DFT results

compound; symmetry; case; functional; remark; result; experiment
In5GaAl2N8; Cm; -2.4% biaxial strain in the (001) plane; r2SCAN; -; "first-shell In bond distance (max.) 2.217 angstrom; lattice strain Δd/d_0 of the (001) planes 1.933 %"; -
rutile GeO₂; -; -; LDA; without LO-TO splitting; highest phonon wavenumber at q = 0 (without LO–TO splitting) 841 cm⁻¹; highest zone-centre phonon = 870 cm⁻¹ (rutile, single crystal, B2g, Raman)
NiPdPt₂Si₄; Pm; at 4 GPa; PET-MAD-S 1.6 (machine-learned potential); -; cell volume per atom 13.9 A^3/atom; -
Al2PAs; R3m; +1.5% biaxial strain in the (11-20) plane; PBE; -; cell volume per atom 22.7 A^3/atom; -
ordered Sc₀.₅Al₀.₅N; Pna2₁; -; RPBE; -; cell volume per atom 12.6 A^3/atom; -
ordered MoSe₀.₅Te₁.₅; P3m1; +1.5% uniaxial strain along [11-20]; GW (G₀W₀@LDA); doubtful; computed band gap E_g 0.83 eV; -
Ba2SnTiO6; P4/mmm; at 8 GPa; PET-OMat-S (machine-learned potential); -; cell volume per atom 13.2 A^3/atom; -
C₂SiW; P3m1; -; PBEsol; -; bulk modulus B_0 240 GPa; -
O₆TeW; P4mm; -; LDA; doubtful; m_h* (harmonic average over directions) 1.394 m_0; -
GeO₇Sc₂Si; Cm; -; MACE-MPA-0+D3(BJ) (machine-learned potential); -; wavenumber of the lowest-lying optical phonon at the Brillouin zone centre (negative if imaginary) 92.02 cm⁻¹; -
Cd2HgZnTe4; P3m1; -; Stillinger-Weber (force field); -; wavenumber of the lowest-lying optical phonon at the Brillouin zone centre (negative if imaginary) 31.01 cm⁻¹; -
CSn; P6₃mc; started as P63mc; LDA; doubtful: it includes the strain energy of another functional's geometry; heat of formation 0.79 eV/atom; -
CNZr₂; R-3m; -; PET-MAD-S 1.6 (machine-learned potential); -; cell volume per atom 12.6 A^3/atom; -
TaMn2Al; Fm-3m; -; r2SCAN; -; "near-Fermi-level density of states (DOS, window half-width ≈ 0.2 eV) 0.681 states/eV per atom; average band velocity magnitude at E_F 2.496 10⁵ m/s; spin polarisation near the Fermi level -99.84 %; largest single-site spin moment (m_max) 1.304 Bohr magnetons"; -
Ba₂O₆SnZr; P4/mmm; -; PBE; -; effective mass of electrons 0.32 m_0; -
AlPdZn; F-43m; -; rSCAN; -; heat of formation -0.43 eV/atom; -